Computed values

Compound, Space group, Method, Result
Sc8GaC4, I4/m, DFT (r2SCAN), Sc 3d orbital occupancy per atom 1.7; normalized first moment of the occupied Sc 3d projected density of states about EF -2.03 eV; Ga 4s orbital occupancy per atom 1.4; normalized first moment of the occupied Ga 4s projected density of states about EF -5.85 eV; Ga 4p orbital occupancy per atom 2.7; normalized first moment of the occupied Ga 4p projected density of states about EF -1.53 eV
orthorhombic Ni₄Y₃, "Immm, orthorhombic", DFT (r2SCAN), Y 4d orbital occupancy per atom 2.1; normalized first moment of the occupied Y 4d projected density of states about EF -2.24 eV; Ni 3d orbital occupancy per atom 8.9; normalized first moment of the occupied Ni 3d projected density of states about EF -2.02 eV
niobium indium carbide MAX phase, "P6₃/mmc, hexagonal", DFT (r2SCAN), C 2p orbital occupancy per atom 3.1; normalized first moment of the occupied C 2p projected density of states about EF -4.76 eV
tetragonal Au₂InLa₃, "P4/mmm, tetragonal", DFT (r2SCAN), In 5s orbital occupancy per atom 1.2; normalized first moment of the occupied In 5s projected density of states about EF -5.28 eV; In 5p orbital occupancy per atom 2.0; normalized first moment of the occupied In 5p projected density of states about EF -1.42 eV
orthorhombic C₁₀H₁₀AgBF₄N₄S, "P2₁2₁2, orthorhombic", r2SCAN+rVV10, N 2p orbital occupancy per atom 3.6; centroid of the occupied N 2p PDOS (E_VBM = 0) -4.62 eV; H 1s orbital occupancy per atom 0.7; centroid of the occupied H 1s PDOS (E_VBM = 0) -6.08 eV; S 3p orbital occupancy per atom 3.9; centroid of the occupied S 3p PDOS (E_VBM = 0) -2.17 eV
cubic Cu₂GaPt, "F-43m, cubic", DFT (r2SCAN), Cu 3d orbital occupancy per atom 9.8; normalized first moment of the occupied Cu 3d projected density of states about EF -3.08 eV; Pt 5d orbital occupancy per atom 9.1; normalized first moment of the occupied Pt 5d projected density of states about EF -3.87 eV; Ga 4s orbital occupancy per atom 1.2; normalized first moment of the occupied Ga 4s projected density of states about EF -7.73 eV
monoclinic Au₂Cl₆Se, "C2/c, monoclinic", r2SCAN+rVV10, Au 5d orbital occupancy per atom 9.6; centroid of the occupied Au 5d PDOS (E_VBM = 0) -2.59 eV; Se 4p orbital occupancy per atom 2.9; Cl 3p orbital occupancy per atom 5.3; centroid of the occupied Cl 3p PDOS (E_VBM = 0) -3.50 eV
Fr2NpO3, Cmc21, r2SCAN+U, Np 6d orbital occupancy per atom 1.7; centroid of the occupied Np 6d PDOS (E_VBM = 0) -3.64 eV; Np 5f orbital occupancy per atom 3.7; centroid of the occupied Np 5f PDOS (E_VBM = 0) -1.47 eV; O 2p orbital occupancy per atom 4.9; centroid of the occupied O 2p PDOS (E_VBM = 0) -3.01 eV
triclinic C₁₄H₁₄N₄O₂, "P-1, triclinic", r2SCAN+rVV10, N 2p orbital occupancy per atom 3.2; centroid of the occupied N 2p PDOS (E_VBM = 0) -4.95 eV
cubic Br₆EuFr₂Na, "Fm-3m, cubic", r2SCAN+rVV10, Eu 5d orbital occupancy per atom 1.8; Eu 4f orbital occupancy per atom 6.3; centroid of the occupied Eu 4f PDOS (E_VBM = 0) -1.02 eV; Br 4p orbital occupancy per atom 5.5; centroid of the occupied Br 4p PDOS (E_VBM = 0) -1.02 eV
monoclinic Se₃Sr, "Pc, monoclinic", r2SCAN+rVV10, Se 4p orbital occupancy per atom 4.5; centroid of the occupied Se 4p PDOS (E_VBM = 0) -2.96 eV
orthorhombic GaInMnO₄, "Imma, orthorhombic", r2SCAN+U, Mn 3d orbital occupancy per atom 5.2; centroid of the occupied Mn 3d PDOS (E_VBM = 0) -2.70 eV; In 5s orbital occupancy per atom 0.5; centroid of the occupied In 5s PDOS (E_VBM = 0) -6.63 eV; In 5p orbital occupancy per atom 0.7; centroid of the occupied In 5p PDOS (E_VBM = 0) -5.02 eV
rhombohedral Ca₄In₃, "R-3, rhombohedral", DFT (r2SCAN), In 5s orbital occupancy per atom 1.6; normalized first moment of the occupied In 5s projected density of states about EF -5.20 eV; In 5p orbital occupancy per atom 3.0; normalized first moment of the occupied In 5p projected density of states about EF -1.34 eV
orthorhombic Ca₃Mg₉Rh₂, "Immm, orthorhombic", DFT (r2SCAN), Rh 4d orbital occupancy per atom 9.0; normalized first moment of the occupied Rh 4d projected density of states about EF -1.96 eV
La12Co5Ge, Immm, DFT (r2SCAN), Ge 4s orbital occupancy per atom 1.5; normalized first moment of the occupied Ge 4s projected density of states about EF -8.00 eV; Ge 4p orbital occupancy per atom 3.0; normalized first moment of the occupied Ge 4p projected density of states about EF -1.83 eV
trigonal CdO₈RbS₂, "P-3, trigonal", DFT (r2SCAN), Rb 4p orbital occupancy per atom 6.0; normalized first moment of the occupied Rb 4p projected density of states about EF -7.94 eV; Cd 4d orbital occupancy per atom 9.9; normalized first moment of the occupied Cd 4d projected density of states about EF -5.96 eV; S 3p orbital occupancy per atom 1.2; normalized first moment of the occupied S 3p projected density of states about EF -5.82 eV
orthorhombic CuPtY, "Cmcm, orthorhombic", DFT (r2SCAN), Y 4d orbital occupancy per atom 2.1; normalized first moment of the occupied Y 4d projected density of states about EF -2.83 eV; Pt 5d orbital occupancy per atom 9.1; normalized first moment of the occupied Pt 5d projected density of states about EF -3.59 eV; Cu 3d orbital occupancy per atom 9.7; normalized first moment of the occupied Cu 3d projected density of states about EF -2.74 eV
tetragonal Au₄CuPd₅, "P4/mmm, tetragonal", DFT (r2SCAN), Pd 4d orbital occupancy per atom 9.4; normalized first moment of the occupied Pd 4d projected density of states about EF -2.12 eV; Cu 3d orbital occupancy per atom 9.7; normalized first moment of the occupied Cu 3d projected density of states about EF -2.05 eV; Au 5d orbital occupancy per atom 9.7; normalized first moment of the occupied Au 5d projected density of states about EF -4.00 eV
BaHfRuO6, P312, DFT (r2SCAN), Ba 5p orbital occupancy per atom 5.9; centroid of the occupied Ba 5p PDOS (E_VBM = 0) -10.91 eV; Hf 5d orbital occupancy per atom 1.7; centroid of the occupied Hf 5d PDOS (E_VBM = 0) -3.69 eV; Ru 4d orbital occupancy per atom 5.4; centroid of the occupied Ru 4d PDOS (E_VBM = 0) -4.93 eV
orthorhombic Sb₄TeY₅, "Immm, orthorhombic", r2SCAN+rVV10, Y 4d orbital occupancy per atom 2.0; Sb 5s orbital occupancy per atom 1.5; normalized first moment of the occupied Sb 5s projected density of states about EF -9.64 eV; Sb 5p orbital occupancy per atom 3.9; normalized first moment of the occupied Sb 5p projected density of states about EF -2.76 eV; Te 5s orbital occupancy per atom 1.6
rhombohedral K₂O₆Se₂Zn, "R-3m, rhombohedral", DFT (r2SCAN), O 2p orbital occupancy per atom 5.0; centroid of the occupied O 2p PDOS (E_VBM = 0) -2.34 eV
rhombohedral Li₃Pu₃S₈V, "R-3m, rhombohedral", DFT (r2SCAN), Pu 6d orbital occupancy per atom 2.2; Pu 5f orbital occupancy per atom 5.3; normalized first moment of the occupied Pu 5f projected density of states about EF -1.30 eV; V 3d orbital occupancy per atom 3.6; normalized first moment of the occupied V 3d projected density of states about EF -2.02 eV; S 3p orbital occupancy per atom 4.7
Pb(OH)Cl, C2/m, r2SCAN+rVV10, H 1s orbital occupancy per atom 0.3; centroid of the occupied H 1s PDOS (E_VBM = 0) -5.76 eV; Cl 3p orbital occupancy per atom 5.5; centroid of the occupied Cl 3p PDOS (E_VBM = 0) -1.70 eV
tetragonal La₂NiP₄Pt₃, "P-4m2, tetragonal", DFT (r2SCAN), Pt 5d orbital occupancy per atom 8.8; normalized first moment of the occupied Pt 5d projected density of states about EF -4.50 eV; P 3p orbital occupancy per atom 3.6; normalized first moment of the occupied P 3p projected density of states about EF -4.64 eV
monoclinic CuIrLa₂, "P2₁/m, monoclinic", DFT (r2SCAN), Cu 3d orbital occupancy per atom 9.7; normalized first moment of the occupied Cu 3d projected density of states about EF -3.22 eV
hexagonal Cu₉Mn₃P₇Tb₂, "P-6, hexagonal", DFT (r2SCAN), Tb 5d orbital occupancy per atom 2.4; Mn 3d orbital occupancy per atom 5.6; normalized first moment of the occupied Mn 3d projected density of states about EF -3.56 eV; Cu 3d orbital occupancy per atom 9.7; normalized first moment of the occupied Cu 3d projected density of states about EF -3.98 eV; P 3p orbital occupancy per atom 4.3
Sr2PdRhN2, Pmmm, DFT (r2SCAN), Pd 4d orbital occupancy per atom 8.9; normalized first moment of the occupied Pd 4d projected density of states about EF -3.31 eV; Rh 4d orbital occupancy per atom 8.0; normalized first moment of the occupied Rh 4d projected density of states about EF -2.33 eV; N 2p orbital occupancy per atom 4.3; normalized first moment of the occupied N 2p projected density of states about EF -3.79 eV
monoclinic HfKRbTe₃, "P2₁/m, monoclinic", r2SCAN+rVV10, Rb 4p orbital occupancy per atom 6.0; centroid of the occupied Rb 4p PDOS (E_VBM = 0) -11.38 eV; K 3p orbital occupancy per atom 6.0; centroid of the occupied K 3p PDOS (E_VBM = 0) -14.09 eV; Hf 5d orbital occupancy per atom 2.7; Te 5s orbital occupancy per atom 1.8
orthorhombic Ba₃In₂Si₂, "Immm, orthorhombic", DFT (r2SCAN), Si 3p orbital occupancy per atom 3.7; normalized first moment of the occupied Si 3p projected density of states about EF -1.68 eV
orthorhombic Ga₃Zn₃Zr₂, "Pmmm, orthorhombic", DFT (r2SCAN), Zr 4d orbital occupancy per atom 3.7; normalized first moment of the occupied Zr 4d projected density of states about EF -2.20 eV; Zn 3d orbital occupancy per atom 9.9; normalized first moment of the occupied Zn 3d projected density of states about EF -7.52 eV; Ga 4s orbital occupancy per atom 1.2; normalized first moment of the occupied Ga 4s projected density of states about EF -6.71 eV
rhombohedral BiO₆ScZn₂, "R3, rhombohedral", DFT (r2SCAN), Bi 6s orbital occupancy per atom 1.0; centroid of the occupied Bi 6s PDOS (E_VBM = 0) -8.88 eV; Bi 6p orbital occupancy per atom 1.1; centroid of the occupied Bi 6p PDOS (E_VBM = 0) -4.23 eV; Zn 3d orbital occupancy per atom 9.9; centroid of the occupied Zn 3d PDOS (E_VBM = 0) -4.19 eV
monoclinic CoLa₄Sn, "C2/m, monoclinic", DFT (r2SCAN), Sn 5s orbital occupancy per atom 1.4; normalized first moment of the occupied Sn 5s projected density of states about EF -7.09 eV; Sn 5p orbital occupancy per atom 2.9; normalized first moment of the occupied Sn 5p projected density of states about EF -1.83 eV